Calculated properties

Task: estimate the PBE result for zinc-blende gallium mononitride (uniaxial [111] strain of +3%).
Answer: strain energy per atom 10.80 meV per atom and σ (uniaxial, tension positive) 9.828 GPa

Q: What does r2SCAN give for AlTlS2 (space group P63/mmc, no. 194) (keeping the ScTlS2 lattice)?
A: The calculated smallest direct gap is 2.010 eV.

Q: What does rSCAN give for PtPdNi4 (space group R-3m, no. 166) (remark: doubtful: it includes the strain energy of another functional's geometry)?
A: The heat of formation is 0.3 eV atom⁻¹.

Q: What does PBE give for In2GaP3 (space group P3m1, no. 156)?
A: The V/N is 25 Å³ per atom.

Q: What does PBE give for Na2PtO6 (space group R-3, no. 148) (under 1.5 GPa) (remark: doubtful)?
A: The mh* (harmonic average over directions) is 2.384 m₀.

Task: estimate the PBEsol result for YAl3N4 (space group Cm, no. 8) (keeping the InAl3N4 lattice).
Answer: static dielectric constant 10

Q: What does MACE-MPA-0 (machine-learned potential) give for In2BP2As (space group Imm2, no. 44)?
A: The elastic-constant Debye temperature TD is 282.2 K.

Q: What does SevenNet-l3i5 (machine-learned potential) give for Ga2AlAsSb2 (space group P3m1, no. 156) (ε_biax = +0.5% in the (0001) plane)?
A: The softest optical mode frequency at q = 0 (negative if unstable) is 42.62 cm-1.